Calculated properties

We ran rev-vdW-DF2//r2SCAN+rVV10 on the reaction [C4H7O2]* + Hf(NMe2)4 → NMe2* + [C4H7O2]Hf(NMe2)3* (Hf(NMe2)4 = tetrakis(dimethylamido)hafnium) at a full inhibitor layer of butanoic acid (bound by nPrCOOH + OH* → C4H7O2* + H2O; 5.0 per nm²), less one molecule per cell, on a-HfO$_2$ with an OH site density of 6.7 sites/nm² (slab cell with a surface area of 1.19 nm²) (remark: not checked against measurements; a higher saddle may lie on the way; from a constrained structure, not a true saddle; one patch of a glass that a learned potential made) and found that its E$_{TS}$ relative to the separated reactants is 2.64 eV and its E$_{TS}$ − E$_{IS}$, with the adsorbed state as initial state (IS) is 3.35 eV.
We ran rev-vdW-DF2//r2SCAN+rVV10 on the reaction [C4H9S]* + AlEt3 → Et* + [C4H9S]AlEt2 (AlEt3 = triethylaluminium) at a full inhibitor layer of butanethiol (bound by BuSH → C4H9S* + ½ H2; 6.1 per nm²) on bare Cu(111) (1.48 nm² cell) (remark: not checked against measurements; a higher saddle may lie on the way; a surface atom is drawn up, over an unknown barrier; an inhibitor lifts off the surface, over an unknown barrier; an unconfirmed saddle) and found that its E$_{TS}$ relative to the separated reactants is 1.52 eV and its E$_{TS}$ − E$_{IS}$, with the adsorbed state as initial state (IS) is 1.98 eV.
We ran rev-vdW-DF2//r2SCAN+rVV10 on the reaction Si(NCO)4 → Si(NCO)3* + NCO* at a full inhibitor layer of (dimethylamino)trimethylsilane (bound by SiMe3(NMe2) → SiC5H14N* + ½ H2; 1.9 per nm²), less one molecule per cell, on bare Ru(0001) slab (slab cell with a surface area of 1.57 nm²) (remark: not checked against measurements; an unconfirmed saddle) and found that its E$_{TS}$ relative to the separated reactants is -1.77 eV, its E$_{TS}$ − E$_{IS}$, with the adsorbed state as initial state (IS) is 1.51 eV and its TS energy on the inhibited surface relative to that on the uninhibited surface, each at its best site is -0.33 eV.
We ran r2SCAN+rVV10 on the reaction Ru(EtCp)(NC4H4) → C11H12NRu* + H* (by C-H scission, with the H going to the surface's N; Ru(EtCp)(NC4H4) = (ethylcyclopentadienyl)(pyrrolyl)ruthenium) on clean (100) surface of TiN (slab cell with a surface area of 1.16 nm²) (remark: this method missed its lab check on barriers; crowded by its periodic images) and found that its E$_{TS}$ relative to the separated reactants is -0.65 eV.